HSE06+D3 gives PdPt2NiS8 (space group C2/m) a mass density of 5.884 g cm⁻³, an average nearest-neighbor distance of 2.299 Å, an a of 11.76 Å, a length of lattice vector b of 6.920 Å, a c of 6.841 Å and a β (conventional cell) of 124.6 °.
r²SCAN predicts that tetragonal Si2Ge (space group P4_32_12) has a mass density of 3.737 g cm⁻³, an average nearest-neighbor distance of 2.398 Å, an a of 5.769 Å, a c of 6.878 Å, a mean separation ⟨d⟩ between germanium and its 4 closest neighbors of 2.423 Å and a mean separation ⟨d⟩ between silicon and its 4 closest neighbors of 2.405 Å.
GGA-PBEsol gives Ba3SrCa2Tc2O12 (space group P-4) a mass density of 5.719 g cm⁻³, an average nearest-neighbor distance of 2.100 Å, an a of 5.809 Å, a c of 8.325 Å, a mean separation ⟨d⟩ between barium and its 12 closest neighbors of 2.936 Å and a mean separation ⟨d⟩ between strontium and its 12 closest neighbors of 2.907 Å.
HSE06 predicts that K3MgZn2As3O12 (space group C2) has a mass density of 3.102 g cm⁻³, an average nearest-neighbor distance of 1.871 Å, an a of 17.67 Å, a length of lattice vector b of 7.878 Å, a c of 5.585 Å and a β (conventional cell) of 108.4 °.
r2SCAN+rVV10 predicts that orthorhombic W6SeS3 (space group Amm2) has a mass density of 12.52 g cm⁻³, an average nearest-neighbor distance of 2.536 Å, an a of 4.160 Å, a length of lattice vector b of 4.159 Å, a c of 19.60 Å and a mean separation ⟨d⟩ between sulfur and its 4 closest neighbors of 2.438 Å.
r²SCAN predicts that monoclinic Hf3Ta3Ir10 (space group P2/m) has a mass density of 19.53 g cm⁻³, an average nearest-neighbor distance of 2.700 Å, an a of 5.638 Å, a length of lattice vector b of 4.045 Å, a c of 11.19 Å and a β (conventional cell) of 90.06 °.
HSE06 gives Ti3NiPt3Bi4 (space group Cm) a mass density of 11.29 g cm⁻³, an average nearest-neighbor distance of 2.586 Å, an a of 8.842 Å, a length of lattice vector b of 8.834 Å, a c of 7.517 Å and a β (conventional cell) of 125.6 °.
HSE06 gives hexagonal YAsO4 (space group P6_222) a mass density of 2.764 g cm⁻³, an average nearest-neighbor distance of 1.751 Å, an a of 5.967 Å, a c of 13.32 Å and a mean separation ⟨d⟩ between arsenic and its 4 closest neighbors of 1.680 Å. In experiments on YAsO4 (chernovite (zircon type), I41/amd), the density is 4.85 g/cm³.
r²SCAN predicts that monoclinic RbK2Ag3C6 (space group C2/m) has a mass density of 3.106 g cm⁻³, an average nearest-neighbor distance of 1.898 Å, an a of 12.21 Å, a length of lattice vector b of 6.150 Å, a c of 8.106 Å and a β (conventional cell) of 100.8 °.
HSE06 gives monoclinic CuAgHgSiS4 (space group Pc) a mass density of 5.227 g cm⁻³, an average nearest-neighbor distance of 2.261 Å, an a of 6.456 Å, a length of lattice vector b of 6.743 Å, a c of 10.03 Å and a β (conventional cell) of 129.8 °.
r²SCAN gives orthorhombic Ni3Sn (space group Pmmn) a mass density of 9.733 g cm⁻³, an average nearest-neighbor distance of 2.533 Å, an a of 4.229 Å, a length of lattice vector b of 5.289 Å, a c of 4.496 Å and a mean separation ⟨d⟩ between nickel and its 12 closest neighbors of 2.608 Å.
r²SCAN predicts that orthorhombic Ba4La4SbAs3 (space group Amm2) has a mass density of 5.751 g cm⁻³, an average nearest-neighbor distance of 3.320 Å, an a of 6.862 Å, a length of lattice vector b of 6.870 Å, a c of 17.78 Å and a mean separation ⟨d⟩ between antimony and its 9 closest neighbors of 3.488 Å.
GGA-PBEsol gives monoclinic Cr2In4Se7S (space group Cm) a mass density of 5.655 g cm⁻³, an average nearest-neighbor distance of 2.548 Å, an a of 13.54 Å, a length of lattice vector b of 7.698 Å, a c of 8.026 Å and a β (conventional cell) of 126.3 °.
r²SCAN predicts that tetragonal Sc2TeSe (space group P4/mmm) has a mass density of 5.314 g cm⁻³, an average nearest-neighbor distance of 2.849 Å, a mean separation ⟨d⟩ between selenium and its 6 closest neighbors of 2.850 Å and a mean separation ⟨d⟩ between tellurium and its 6 closest neighbors of 2.850 Å.
r²SCAN predicts that monoclinic Zr5TaRu8Ga2 (space group P2/m) has a mass density of 10.19 g cm⁻³, an average nearest-neighbor distance of 2.706 Å, an a of 7.798 Å, a length of lattice vector b of 4.499 Å, a c of 7.809 Å and a β (conventional cell) of 109.4 °.
r²SCAN gives tetragonal SrCaCuSb (space group I-4m2) a mass density of 4.654 g cm⁻³, an average nearest-neighbor distance of 3.310 Å, a mean separation ⟨d⟩ between strontium and its 8 closest neighbors of 3.310 Å and a mean separation ⟨d⟩ between calcium and its 8 closest neighbors of 3.310 Å.